## YOsB4 (Pbam), r2SCAN structure, axes c < a < b
r2SCAN results
average Fermi velocity: 5.25 ×10⁵ m/s

## gas-phase dissociative electron attachment e⁻ + MoCl5(SMe2) → MoCl4(SMe2) + Cl⁻
B2GP-PLYP-D3(BJ)//ωB97X-D3(BJ) results
remark: not checked against measurements
reaction threshold energy from thermochemistry at 0 K: -1.60 eV

## amorphous TiO2 surface bearing 4.1 OH groups per nm², reaction Ru(tmm)(CO)3 → Ru(tmm)(CO)2* + CO (Ru(tmm)(CO)3 = tricarbonyl(trimethylenemethane)ruthenium) at a full inhibitor layer of 3-hexyne (bound by hexyne + H* → C6H11*; 2.7 per nm²), in-plane cell area 1.46 nm², pressure of the gas 10 Pa
transition-state theory on optB88-vdW//r2SCAN+rVV10 results
remark: not checked against measurements; no saddle was found; one patch of a glass that a learned potential made; the products lie above the transition state; with estimated vibrations
log₁₀ of the net reaction rate per surface site (s⁻¹) at 150 °C, side reactions ignored: -21.6
log₁₀ of the net reaction rate per surface site (s⁻¹) at 250 °C, side reactions ignored: -17.4
log₁₀ of the net reaction rate per surface site (s⁻¹) at 350 °C, side reactions ignored: -14.6

## clean W(100) surface, one impact of a neutral 8 eV He atom, incident along the normal, on a line that passes 0.70 Å from W at the top and 1.64 Å from W 1.5 Å below the top, slab at 0 K
r2SCAN molecular dynamics results
remark: not checked against measurements; one trajectory, not a mean
N_broken (slab bonds, final): 0.00

## alpha-Al2O3 (R-3c), interstitial H next to interstitial H, charge +1, spin 1/2, about C1 symmetry, nucleus: O with 4 Al at 1.86 to 2.00 Å and 2 H at 1.99 to 2.12 Å, 2.12 Å from the atom with the most spin
PBEsol on HSE06 geometries results
remark: this charge is never the stable one
¹⁷O hyperfine coupling (A_xx + A_yy + A_zz)/3: -25.7 MHz
¹⁷O axial hyperfine parameter b with A∥ = a + 2b: -9.67 MHz
quadrupolar coupling constant χ of oxygen-17: 1.90 MHz
spin density integrated over the atom's Voronoi cell: 0.056 electrons

## ceria (CeO2), Ti-for-Ce substitution
DD-RSH-CAM results
remark: this method missed its lab check on levels
zero-phonon transition energy for electron capture by the q = +3 defect: 3.47 eV
structural relaxation energy after a defect of charge +3 captures an electron: 1.29 eV
mean energy of the phonons coupled to electron capture by a center of charge +3: 100 meV
lower-bound estimate of the Huang–Rhys parameter S for electron trapping in charge state +3: 12.9
classical NMP barrier (e⁻ capture, initial charge state +3): 0.93 eV
PL band maximum ħω_max for radiative capture of a CBM electron in charge state +3: 2.18 eV

## SiClF2* dissociation into SiClF* and F* on the Si-terminated C49-TiSi2(021) surface (a < c < b)
harmonic transition-state theory on RPBE//rev-vdW-DF2 results
decadic logarithm of the forward rate coefficient in s⁻¹ at 200 °C: 4.5
decadic logarithm of the forward rate coefficient in s⁻¹ at 300 °C: 5.9
decadic logarithm of the forward rate coefficient in s⁻¹ at 400 °C: 6.9
log10(k_rev/s⁻¹) at 300 °C, per site at unit coverages: 6.9

## *SiIN(C(CH3)(NCH3))(CH3) → *SiN(C(CH3)(NCH3))(CH3) + *I on RuSi(110) (CsCl type, Ru/Si-term.)
harmonic transition-state theory on rev-vdW-DF2 results
remark: this method missed its lab check on barriers; the surface itself rearranges
decadic logarithm of the forward rate coefficient in s⁻¹ at 200 °C: 8.3
decadic logarithm of the forward rate coefficient in s⁻¹ at 300 °C: 9.0
decadic logarithm of the forward rate coefficient in s⁻¹ at 400 °C: 9.5
log10(k_rev/s⁻¹) at 300 °C, per site at unit coverages: 9.7

## methylated amorphous SiO2 as a model for SiOCH, with 2.8 Si–CH3 nm⁻² and 1.4 OH nm⁻², H2 adsorbed on a full inhibitor layer of HCOOH (bound by HCOOH + OH* → CHO2* + H2O; 1.4 per nm²), 1.45 nm² surface unit cell
transition-state theory on r2SCAN+rVV10 results
remark: this method missed its lab check on layers' densities and losses; one patch of a glass that a learned potential made; the slab may have a lower form
log10 of the prefactor of molecular desorption in s⁻¹ at 250 °C: 12.1
log10 of the molecular desorption rate constant in s⁻¹ at 150 °C: 12.3
log10 of the molecular desorption rate constant in s⁻¹ at 250 °C: 12.3
log10 of the molecular desorption rate constant in s⁻¹ at 350 °C: 12.2
log10 of the molecular desorption rate constant in s⁻¹ at 450 °C: 12.2

## bare wurtzite ZnO(10-10), ordered monolayer of the thiol C8H18S (R-SH → RS* + H*, R = octyl, H* on a surface anion)
r2SCAN+rVV10 on rev-vdW-DF2 geometries results
remark: this kind of calculation missed its lab check
SAM packing density with the lowest energy per adsorbate (2.98 vs 3.98 vs 4.47): 2.98 molecules/nm²

## amorphous InGaZnO4 bearing 6.9 OH groups per square nanometer, surface Ga atom (bonded to 3 O, and to C of the adsorbate; 1.1 Å below the adsorbate-free surface's top heavy atom) beside intact adsorbed C2H4, θ = 0.86 nm⁻²
r2SCAN on r2SCAN+rVV10 geometries results
remark: one small patch, and a learned potential made the glass; the surface is metastable, as it has a lower form; a bond of the surface opens
Bader charge on Ga in the ground state: 1.69 e
QTAIM charge of Ga in the presence of the core hole, including the hole's charge: 2.03 e

## heavily boron-doped 3C-SiC (F-43m) with 0.926% silicon-site substitution (4.5×10²⁰ cm⁻³), periodic neutral impurities, r2SCAN lattice of the undoped host, spin-orbit coupling neglected
LAK on r2SCAN geometries results
remark: not checked against measurements
height of the valence-band maximum (VBM) above the Fermi energy: 0.061 eV
E_C − E_F: 2.161 eV

## CH3NH* fragmentation step giving CH3* + NH* on an Rh(111) slab
harmonic transition-state theory on optB88-vdW//rev-vdW-DF2 results
remark: the same calculation in rev-vdW-DF2 missed its lab check on barriers
decadic logarithm of the forward rate coefficient in s⁻¹ at 200 °C: -1.8
decadic logarithm of the forward rate coefficient in s⁻¹ at 300 °C: 0.8
decadic logarithm of the forward rate coefficient in s⁻¹ at 400 °C: 2.7
log10(k_rev/s⁻¹) at 300 °C, per site at unit coverages: -1.5

## 2×1-reconstructed Si(100) slab with both atoms of every dimer singly H-terminated, Sn atom (in Cl3Sn; bonded to 3 Cl, and to Si of the surface) of reacted SnCl4 (split into Cl3Sn (on Si) and Cl (on Si)), θ = 0.85 nm⁻²
r2SCAN ΔSCF on r2SCAN+rVV10 geometries results
remark: its lab check passed, but had no case like this; its calibration, in a metal, may not carry over; other products may be lower
binding energy E_b of the tin 3d5/2 level with respect to the vacuum level of the surface without adsorbates (calibrated to one measured line): 491.60 eV

## monoclinic zirconia (P21/c), Te-for-O substitution, on O bonded to 4 Zr at 2.21 Å on average, magnetization 0 μB per cell at charge +6 and 1 μB per cell at charge +5
HISS results
remark: it has rearranged away from the named sites; one charge is never the lowest (negative U); an unsure charge correction; one vibration describes it poorly; such values missed their lab check
Huang–Rhys factor S for relaxation in charge state +6 from the geometry of charge state +5: 31
accepting-mode phonon energy ħΩ for charge state +6, along the +6/+5 configuration coordinate: 63 meV
Huang–Rhys factor S for relaxation in charge state +5 from the geometry of charge state +6: 56
accepting-mode phonon energy ħΩ for charge state +5, along the +6/+5 configuration coordinate: 39 meV
FWHM at 0 K of the luminescence from electron capture by a centre of charge +6: 0.44 eV

## vitreous Sc2O3, reaction Sc-O + H2O → Sc-OH + H-O of one molecule with one Sc-O bond, at one 2.11 Å bond picked for a low transition state and for a low product, with the attacked Sc bonded to 6 O, and the leaving O to 4 Sc at angles of 101°, 104° and 113° to the bond
transition-state theory on r2SCAN+rVV10 results
remark: not checked against measurements; a learned potential made the glass; the search is unsure in glasses with a metal; the attacked bond doesn't fully break; no tunnelling or back reaction
log10 of the rate constant in s⁻¹ from the pre-reaction complex at 400 °C: 9.1
reaction rate per bond at 400 °C in equilibrium with a gas reservoir at 1 bar (log10 of the value in s⁻¹): 5.9
log10 of the rate constant in s⁻¹ from the pre-reaction complex at 900 °C: 10.9
reaction rate per bond at 900 °C in equilibrium with a gas reservoir at 1 bar (log10 of the value in s⁻¹): 5.5

## Co/Cu(100), single adatom at a close-packed step
transition-state theory on PBEsol with r2SCAN+rVV10's prefactor results
remark: the same calculation in r2SCAN+rVV10 missed its lab check on barriers; the prefactor is assumed, and may be tenfold off
k_ex,down per path (T = 25 °C): 13000 s⁻¹
k_ex,down per path (T = 100 °C): 660000 s⁻¹
k_ex,down per path (T = 250 °C): 5.7e+07 s⁻¹
k_ex,down per path (T = 400 °C): 6.7e+08 s⁻¹

## MoSi2 (molybdenum disilicide) (I4/mmm), unsupported 1.13-nm-thick nanosheet with (110) faces, made, 5 monolayers
PBEsol on rescaled r2SCAN geometries results
Fermi-level DOS per atom: 0.307 states/(eV atom)

## Mg-doped rutile TiO2 with 1 Mg replacing Ti and 1 O vacancy per 16 formula units, lowest-energy configuration found, relaxed to zero stress, space group Cm, parent rutile axes with a ≤ b
PBEsol results
remark: not checked against measurements; undoped rutile TiO2 comes out much too soft; includes local shifts around the defects
mean Ti polar displacement along the a axis: 0.022 Å
average Ti polar off-centering along b: 0.022 Å
c component of the average Ti polar displacement: 0.068 Å

## amorphous mixed oxide of indium, gallium and zinc in the atomic proportions 2:1:3, O atom (bonded to 3 In and 1 Zn; to 2 In and 2 Zn without the defect; 3.05 Å from the defect) at interstitial H (charge +1; as a hydroxyl; nearest metals Zn at 2.5 Å, In at 2.7 Å, In at 2.7 Å, In at 2.7 Å and Zn at 2.9 Å)
HSE06 on r2SCAN geometries results
remark: such values missed their lab check; a learned potential made the glass; includes a lasting rearrangement of the glass
C_Q (e²qQ/h) of ¹⁷O: 2.12 MHz

## Al (aluminum) (Fm-3m), Cd_Al at the (111) intrinsic stacking fault
r2SCAN (VASP) results
net atomic charge of Cd from Bader analysis, site nearest the fault plane: -0.7 e
minimum Cd–Al separation for the site nearest the fault plane: 2.868 Å
off-center displacement of Cd at the site closest to the fault plane: 0.02 Å
Bader charge on Cd in the bulk-like region far from the fault: -0.8 e
shortest Cd–Al bond length far from the fault: 2.864 Å
off-center displacement of Cd far from the fault: 0.00 Å

## MnP-type nickel monosilicide (Pnma), crystal structure from r2SCAN, cell edges b, a, c in order of increasing length
r2SCAN + Boltzmann transport with a constant mean free path results
remark: this method missed its lab check
ordinary R_H at 295 K (H ∥ a, low-field limit, negative if electron-like): 0.792 ×10⁻¹⁰ m³/C
ordinary Hall coefficient for B ∥ b and ω_cτ ≪ 1 at 295 K (R_H < 0 for electrons): -3.82 ×10⁻¹⁰ m³/C
295 K low-field ordinary Hall coefficient (B along c, electrons negative, holes positive): 0.402 ×10⁻¹⁰ m³/C
orientation-averaged normal Hall coefficient at 295 K (low field, negative for n-type conduction): -0.874 ×10⁻¹⁰ m³/C

## Ge–H bond scission by OH⁻(aq) in the SiGe model cluster GeH2(SiH3)–H, 3 more waters included explicitly, 1 mol dm⁻³ etchant, proceeds directly with no adduct
DLPNO-CCSD(T)/CBS//B3LYP-D4 plus ωB97M-V/SMD solvation results
remark: this method missed its lab check; the change with temperature is unreliable; ωB97M-V's barriers for Ge and SiGe are far above those from measured etch rates
log10 of the per-bond transition state theory rate in s⁻¹ at 80 °C in 1 M etchant: -8.1

## a-Si3N4 with an areal density of 4.3 per nm² for NH2 and 4.3 per nm² for NH, tetrakis(dimethylamido)hafnium adsorbed on a full inhibitor layer of butyltrihydroxysilane (bound by Si(nBu)(OH)3 + NH2* → SiC4H11O3* + NH3; 3.4 per nm²), 1.16 nm² surface unit cell
transition-state theory on r2SCAN+rVV10 results
remark: not checked against measurements; one patch of a glass that a learned potential made; the slab has a lower form; with estimated vibrations
Arrhenius activation energy for molecular desorption (250 °C): 0.69 eV
log10 of the prefactor of molecular desorption in s⁻¹ at 250 °C: 19.1
log10 of the molecular desorption rate constant in s⁻¹ at 150 °C: 10.9
log10 of the molecular desorption rate constant in s⁻¹ at 250 °C: 12.5

## 5-cation-layer unsupported (110) slab of polar Pmn2_1 HfO2, Miller indices based on a 3.4 × 5.1 × 3.8 Å unit cell, relaxed in-plane lattice constants, areas taken before relaxation, unpassivated
PBEsol on r2SCAN+rVV10 geometries results
remark: not checked against measurements
bulk energy of the parent phase with respect to monoclinic P21/c bulk: 115.1 meV per cation

## the reaction Al(CH3)Cl* → AlCl* + CH3* on Al-terminated Al3Ta(110)
rev-vdW-DF2 results
remark: the saddle has no imaginary mode on a rigid slab
Al–C distance in the transition state, breaking bond: 4.07 Å
total net Bader charge of the adsorbed species in the TS geometry: -0.98 e
change in forward activation energy on including zero-point energy: -0.02 eV

## Ir(111) + 1.3 S/nm² (adsorbed on the bare surface), removal of one surface atom as Ir(g), surface unit cell of 0.76 nm²
r2SCAN+rVV10 results
remark: not checked against measurements; an upper bound
ΔE_removal at the most favorable site found, with any ligands drawn from the surface: 9.75 eV

## bare Mo(110) surface, ordered monolayer of the thiol C10H5F17S (R-SH → RS* + ½ H2, R = 1H,1H,2H,2H-perfluorodecyl), molecular coverage 2.86 nm⁻², 1 per periodic cell
rev-vdW-DF2 results
count of tail torsion angles in the gauche state: 0 per cell
average number of bonds to the surface: 3 per molecule
mean d(S_mol–Mo_surf): 2.47 Å

## Rh5Ga2As (rhodium gallium arsenide) (Pbam), geometry optimized at the r²SCAN level, axis convention c < a < b
HSE06 results
average Fermi velocity: 3.23 ×10⁵ m/s

## amorphous In-Zn oxide (In:Zn = 1:1), O atom (bonded to 4 In; 3.49 Å from the defect) at interstitial H (charge +1; as a hydroxyl; nearest metals Zn at 2.3 Å, Zn at 2.5 Å, In at 2.7 Å, Zn at 2.7 Å and In at 2.9 Å)
r2SCAN results
remark: such values missed their lab check; a learned potential made the glass; includes a lasting rearrangement of the glass
C_Q (e²qQ/h) of ¹⁷O: -0.80 MHz
η_Q: 0.61

## (100)-cut slab of B1-MgO (Fm-3m) with 8 cationic layers and vacuum on both sides, (2×2) cell, 4 H2O(ads)/35 Å² on each side
LDA on r2SCAN+rVV10 geometries results
remark: not checked against measurements
energy relative to the bulk rock salt (Fm-3m) phase and free H2O at 0 K: -134.1 meV per cation

## clean Ru(0001) surface, reaction [C2H3O2]* + HfCl4 → Cl* + [C2H3O2]HfCl3* at a full inhibitor layer of acetic acid (bound by AcOH → C2H3O2* + ½ H2; 7.6 per nm²), less one molecule per cell,, 1.57 nm² surface unit cell
optB88-vdW//r2SCAN+rVV10 results
remark: not checked against measurements; a higher saddle may lie on the way
TS energy relative to separated reactants: -0.54 eV
activation energy from the adsorbed state: 0.55 eV